DFT results

Task: estimate the DFT (LDA) result for TaLaSrBaO6 (space group R3, rhombohedral).
Answer: E_form -3.48 eV/atom

Task: estimate the SevenNet-l3i5 (machine-learned potential) result for Sc2Sr3O5Te (space group P4/mmm, tetragonal).
Answer: E_form -2.93 eV/atom

Q: What does RPA@r2SCAN give for GeSi4C4Sn (space group P3m1, trigonal) (remark: doubtful: it includes the strain energy of another functional's geometry)?
A: The E_form is 0.20 eV/atom.

Task: estimate the DFT-r2SCAN result for CuPt2Nb (space group P4/mmm, tetragonal).
Answer: E_form -0.32 eV/atom

Task: estimate the PET-MAD-S 1.6 (machine-learned potential) result for Pt2InTe3 (space group P-3m1, trigonal).
Answer: E_form -0.26 eV/atom

Task: estimate the DFT-r2SCAN result for In5AgY (space group P4/mmm, tetragonal).
Answer: E_form -0.29 eV/atom

Task: estimate the r2SCAN+D3(BJ)-ATM result for GaPd3Mg2 (space group P-3m1, trigonal).
Answer: E_form -0.73 eV/atom

Q: What does DFT-PBEsol give for Sr2In2O5 (space group I-42m)?
A: The E_form is -2.09 eV/atom.

Q: What does DFT-r2SCAN give for CuAuAgSbTe4 (space group P222, orthorhombic)?
A: The E_form is 0.04 eV/atom.

Task: estimate the WC result for Nb4Ta3Ti (space group P4/mmm, tetragonal) (remark: doubtful: it includes the strain energy of another functional's geometry).
Answer: E_form 0.02 eV/atom

Task: estimate the DFT-PBEsol result for GaAlPdRu (space group Pmmm, orthorhombic).
Answer: E_form -0.68 eV/atom

Q: What does r2SCAN+SOC give for LiLa5S8 (space group I-4, tetragonal)?
A: The E_form is -2.42 eV/atom.

Q: What does DFT-PBEsol give for NbTa3Li4O12 (space group Im-3m, cubic)?
A: The E_form is -2.57 eV/atom.

Task: estimate the PET-OMat-S (machine-learned potential) result for AgAuY2 (space group Amm2, orthorhombic).
Answer: E_form -0.63 eV/atom

Q: What does optB88-vdW give for MgCd3HgSe5 (space group R3m) (remark: doubtful: it includes the strain energy of another functional's geometry)?
A: The E_form is -0.64 eV/atom.

Task: estimate the MS1 result for GaAg3Ba (space group I4mm, tetragonal).
Answer: E_form -0.27 eV/atom

Q: What does MS-PBEl give for RuYO3 (space group Pnma, orthorhombic) (remark: doubtful: it includes the strain energy of another functional's geometry)?
A: The E_form is -2.15 eV/atom.

Task: estimate the DFT-r2SCAN result for AlAg2Y (space group P63/mmc, hexagonal).
Answer: E_form -0.35 eV/atom

Q: What does SCAN+rVV10 give for PtMo2Nb (space group P42/mmc, tetragonal) (remark: doubtful: it includes the strain energy of another functional's geometry)?
A: The E_form is -0.32 eV/atom.

Task: estimate the r2SCAN+D3(BJ) result for InAl3GaBAs6 (space group Cm, monoclinic).
Answer: E_form -0.32 eV/atom

Task: estimate the DFT-PBEsol result for GaAuMg2Se4 (space group I-42m, tetragonal).
Answer: E_form -0.74 eV/atom

Q: What does DFT-r2SCAN give for InAlLa2Ca4O2 (space group I4/mmm, tetragonal)?
A: The E_form is -1.53 eV/atom.

Task: estimate the DFT-HSE06 result for PbHf10Si (space group C2/m, monoclinic).
Answer: E_form -0.07 eV/atom

Task: estimate the PET-OMat-S (machine-learned potential) result for Pb3Ge5 (space group Amm2, orthorhombic) (remark: doubtful: it relaxed to a cell whose proportions differ from the given one's by over 8%).
Answer: E_form 0.23 eV/atom